[r²SCAN] TiAlFeO5 [Cmc2_1, #36]: ρ = 4.07 g/cm³, energy above the convex hull of competing phases = 43 meV atom⁻¹, atomization energy per atom = 6.16 eV per atom
[r²SCAN] Bi2MnTi4 [I4/mcm, #140]: K_0 = 82 GPa
[diffusion Monte Carlo on cohesion (with LDA's fixed nodes, against r2SCAN)] Be2SrN2 [I4/mcm, #140]: diffusion Monte Carlo correction to the cohesive energy = -0.20 eV per atom
[the RPA on the bulk modulus (on r2SCAN's orbitals)] ZrHf5N5 [C2/m, #12]: RPA bulk modulus = 250 GPa
[the RPA on formation and cohesion (on r2SCAN's orbitals)] KInO2 [R-3m] (remark: from fcc In): formation energy in the random phase approximation = -1.85 eV per atom
[HSE] trigonal Ti5Na4O12: calculated direct gap E_g^dir = 4.25 eV
[HSE] In3GaN4 [Cm]: mean atomic volume = 14.4 A^3/atom
[r²SCAN] Mg5GdSb4 (0001) [P-3m1, #164]: surface energy per unit area = 0.38 J m⁻²
[r²SCAN] Tl2FeLa6 (20-1) [C2/m, #12], nonmagnetic calculation: surface energy per unit area = 0.60 J m⁻²
[r²SCAN] CoCaSi2 [P2_1/m, #11]: shear modulus G = 69 GPa, E-modulus = 171 GPa
[r2SCAN+U] Magnéli phase V3O5 [P2/c, #13]: ρ = 4.69 g/cm³, energy above the convex hull of competing phases = -10 meV atom⁻¹ [experimental value: density = 4.76 g/cm³ (Magnéli phase)]
[r2SCAN+U] Fe4MgBaO7 [Cc, #9]: shear modulus G = 37 GPa, E-modulus = 101 GPa
[r²SCAN] WZrO4 (11-1) [P2/c, #13] (remark: perhaps lowered by a distortion): surface energy per unit area = 0.73 J m⁻²
[derived from DFT (r2SCAN)] Cu2B2TeSe3 [C2, #5]: E_g (r2SCAN starting point of G0W0) = 1.43 eV
[r²SCAN] SnKSb (11-20) [P6_3mc, #186]: surface energy per unit area = 0.45 J m⁻²
[r²SCAN] TiCoRuAl [F-43m]: K_0 = 216 GPa